Calculated properties

r²SCAN on r²SCAN+rVV10 geometries run on α-cristobalite SiO2(101) with 4.9 single silanols per nm², adsorbed product of the step O-WF5* + Si2H6 → O-WHF4* + SiH2(SiH3)F (earlier: WF6 binds at O-H and loses F as HF), coverage 0.61 per nm² (remark: the product may have lower forms) finished: E_vac(with adsorbate) − E_vac(without adsorbate) = 0.36 eV